Simulation summary

At the GAM level, the (100) surface of CuIn2AsTe2 (I-4m2) (6.5 Å film) shows a calculated band gap of 0.0 eV.
At the HISS+SOC level, the (100) surface of Sc2In3GaN6 (C2/m) (9.6 Å film) shows a calculated band gap of 0.7 eV.
At the DFT (PBEsol) level, the (101) surface of Ru2IrCuAl2 (P4/mmm) (8.4 Å film) shows a calculated band gap of 0.0 eV.
According to HSE06 hybrid DFT, Sb5Sc6Se (C2/m) has a calculated band gap of 0.0 eV.
At the HSE06 hybrid DFT level, the CoGeZr (001) surface (Pnma) (7.1 Å film) shows a calculated band gap of 0.0 eV.
According to DFT (PBEsol), the Ga3Mg2Pd2 (001) surface (C2/m) (18.6 Å film) has a calculated band gap of 0.0 eV.
At the revM06 level, Hg2S6SeTeZn6 (Pm) (remark: doubtful) shows a calculated band gap of 1.7 eV.
At the HSE06 hybrid DFT level, AgCu3Pd6Sb2 (Cm) shows a calculated band gap of 0.0 eV.